r²SCAN+SOC gives Br<sub>3</sub>Fe in R-3, no. 148 a magnetocrystalline anisotropy constant of -0.12 MJ/m³ and a magnetocrystalline energy of -0.084 meV per magnetic atom.